First-principles data

Pt1 Ru1 V1 (#141) | DFT (r2SCAN) | mass per unit volume: 13.76 g/cc | E_coh per atom: 6.00 eV/atom | density of states at the Fermi level: 0.57 per eV per atom
Bi1 Cl2 Lu1 O2 (#99) | r²SCAN+rVV10 | mass per unit volume: 7.89 g/cc | energy relative to the most stable decomposition products: 25 meV/atom | E_coh per atom: 4.99 eV/atom
Ba1 Fe2 K1 N1 O3 (#2) | DFT (r2SCAN) | mass per unit volume: 4.51 g/cc | E_coh per atom: 4.80 eV/atom
Ge1 N3 P1 (#33) | r²SCAN+rVV10 | mass per unit volume: 4.11 g/cc | energy relative to the most stable decomposition products: 27 meV/atom | E_coh per atom: 4.72 eV/atom
Al1 C2 Li1 Si1 (#156) | DFT (r2SCAN) | mass per unit volume: 2.67 g/cc | E_coh per atom: 5.12 eV/atom
Gd1 Mg3 Tl4 (#123) | DFT (r2SCAN) | mass per unit volume: 8.81 g/cc | energy relative to the most stable decomposition products: 36 meV/atom | E_coh per atom: 2.34 eV/atom | density of states at the Fermi level: 0.45 per eV per atom
Ce1 Hg4 K1 (#216) | DFT (PBE) | mass per unit volume: 9.68 g/cc | energy relative to the most stable decomposition products: 222 meV/atom | E_coh per atom: 1.10 eV/atom | density of states at the Fermi level: 1.49 per eV per atom
As1 Tl1 (#12) | r²SCAN+rVV10 | mass per unit volume: 8.52 g/cc | energy relative to the most stable decomposition products: 21 meV/atom | E_coh per atom: 2.71 eV/atom | density of states at the Fermi level: 0.28 per eV per atom
Al1 F6 In2 Na1 (#225) | DFT (r2SCAN) | mass per unit volume: 4.57 g/cc | energy relative to the most stable decomposition products: 47 meV/atom | E_coh per atom: 4.34 eV/atom
CrOBr (Pmmn) | r²SCAN+U | mass per unit volume: 4.51 g/cc | energy relative to the most stable decomposition products: 53 meV/atom
CsAuGa (P21/c) | DFT (r2SCAN) | mass per unit volume: 5.65 g/cc | energy relative to the most stable decomposition products: 231 meV/atom | E_coh per atom: 2.43 eV/atom
Co3 Hf2 Ni1 Si4 (#115), NSP calculation | DFT (r2SCAN) | mass per unit volume: 8.91 g/cc | E_coh per atom: 5.72 eV/atom | density of states at the Fermi level: 0.60 per eV per atom
Cl6 Fe1 Mo1 (#3) | r²SCAN+U+rVV10 | mass per unit volume: 3.39 g/cc
As2 La4 Pt3 Te2 (#44) | DFT (PBE) | mass per unit volume: 9.09 g/cc | E_coh per atom: 5.34 eV/atom | density of states at the Fermi level: 0.93 per eV per atom
LiMnP (Pnma) | r²SCAN+rVV10 | mass per unit volume: 3.41 g/cc | energy relative to the most stable decomposition products: 16 meV/atom | E_coh per atom: 3.62 eV/atom; vs experiment: LiMnP (LiMnP type, P4/nmm): density 3.05 g/cm³ (measured density)
Na5(O2)3 (I-4m2) | DFT (r2SCAN) | mass per unit volume: 2.50 g/cc | energy relative to the most stable decomposition products: 65 meV/atom | E_coh per atom: 3.08 eV/atom | density of states at the Fermi level: 0.33 per eV per atom
Ca1 F2 P5 Si5 (#160) | r²SCAN+rVV10 | mass per unit volume: 2.50 g/cc | energy relative to the most stable decomposition products: 34 meV/atom | E_coh per atom: 4.61 eV/atom
Ni8Os6Be15 (Fm-3m) | DFT (r2SCAN) | mass per unit volume: 10.69 g/cc | energy relative to the most stable decomposition products: 45 meV/atom | E_coh per atom: 5.27 eV/atom | density of states at the Fermi level: 0.33 per eV per atom
Ba1 Cu1 O5 Sr3 (#63) | DFT (r2SCAN) | mass per unit volume: 5.32 g/cc | energy relative to the most stable decomposition products: 48 meV/atom | E_coh per atom: 5.05 eV/atom
Co2 Sc1 (#194) | DFT (PBE) | mass per unit volume: 6.61 g/cc | energy relative to the most stable decomposition products: 9 meV/atom | E_coh per atom: 5.07 eV/atom | density of states at the Fermi level: 1.34 per eV per atom
Mn5Si3-type Y₅Si₃ | DFT (PBE) | mass per unit volume: 4.45 g/cc | energy relative to the most stable decomposition products: -43 meV/atom | E_coh per atom: 5.06 eV/atom | density of states at the Fermi level: 0.58 per eV per atom; vs experiment: density 4.46 g/cm³ (Mn5Si3 type)
F6 I1 K1 (#146) | DFT (r2SCAN) | mass per unit volume: 3.51 g/cc | energy relative to the most stable decomposition products: 14 meV/atom | E_coh per atom: 2.95 eV/atom
N2 Se1 Th2 (#164) | DFT (r2SCAN) | mass per unit volume: 9.32 g/cc | energy relative to the most stable decomposition products: -305 meV/atom | E_coh per atom: 7.00 eV/atom; vs experiment: density 9.43 g/cm³ (Ce2O2S type, X-ray density, X-ray diffraction)
Hg2 O8 Pt3 (#12), NSP calculation | DFT (r2SCAN) | mass per unit volume: 11.56 g/cc | E_coh per atom: 3.60 eV/atom